formula	space group	case	method	remark	result
Mg₃Zn₈Al	R3m, no. 160	Ca_Mg center (next to 1 Al, 3 Mg and 12 Zn), dopant: Ca, 8.33%	DFT (r2SCAN)	doubtful	electronic density of states near the Fermi level (within about 0.4 eV) 0.267 states/eV per atom
Sc₅Ti₃N₈	R3̄m, no. 166	-	DFT (LDA)	-	electronic density of states near the Fermi level (within about 0.4 eV) 0.260 states/eV per atom
ordered Mg₀.₅Zn₀.₅Pd	I4/mmm, no. 139	neutral V_Mg center, simulation box of 32 atoms	hybrid DFT (HSE06)	-	electronic density of states near the Fermi level (within about 0.4 eV) 0.203 states/eV per atom
Nb₃Mo₃CuAl	R3, no. 146	Pt_Cu center, sublattice concentration 1/4	DFT (r2SCAN)	-	electronic density of states near the Fermi level (within about 0.4 eV) 0.986 states/eV per atom
Hf₄GeC₂P	P6̄m2, no. 187	Si_C center, sublattice concentration 1/8	DFT (PBEsol)	-	electronic density of states near the Fermi level (within about 0.4 eV) 0.320 states/eV per atom
Ta₁₀Ga₆C	P3̄1m, no. 162	neutral V_Ta center (site 2 of 3), simulation box of 34 atoms	DFT (PBEsol)	-	electronic density of states near the Fermi level (within about 0.4 eV) 0.481 states/eV per atom
AuAl	Cmcm	Ga substituting for Al, 1 in 12	DFT (PBEsol)	-	electronic density of states near the Fermi level (within about 0.4 eV) 0.254 states/eV per atom
Mg₇CuSi₄	P1̄, no. 2	closely spaced dopants	DFT (LDA)	-	electronic density of states near the Fermi level (within about 0.4 eV) 0.277 states/eV per atom
ZrFeCo₄	F4̄3m, no. 216	Pt_Fe center, sublattice concentration 1/4	hybrid DFT (HSE06)	-	electronic density of states near the Fermi level (within about 0.4 eV) 0.462 states/eV per atom; spin polarisation near the Fermi level -35.29 %; total spin moment m_s of the cell 37.88 Bohr magnetons; highest spin moment of any atom 3.470 Bohr magnetons
SrAu₃Ag₂	P6/mmm, no. 191	-	SOGGA	-	electronic density of states near the Fermi level (within about 0.4 eV) 0.382 states/eV per atom
Sr₄Zn	I4/mmm, no. 139	-	hybrid DFT (HSE06)	-	electronic density of states near the Fermi level (within about 0.4 eV) 0.900 states/eV per atom
Ba3Hf2VO9	P-3m1	neutral O vacancy (next to 2 Hf), 30-atom cell	DFT (r2SCAN)	doubtful	electronic density of states near the Fermi level (within about 0.4 eV) 0.175 states/eV per atom